{"formula": "two-Hf-backed O dangling-bond trap near the amorphous HfO₂/single-layer MoS₂ interface", "case": "1.2 Å into the amorphous HfO2 from interface 1", "xc": "TASK", "remark": "one site in one model; shallow levels aren't counted", "q (stable for all EF in the 1L-MoS₂ gap) [e]": -1}